Calculated properties

According to PBEsol+D3(BJ), Mg2SnSiN4 in Aem2 (remark: doubtful: it includes the strain energy of another functional's geometry) has an energy per atom referenced to the I-42m atomic arrangement of 18.06 meV/atom.
At the vdW-DF level, Sc2Ge2Se7 in C2/m shows an atomic volume of 30.2 Å^3/atom.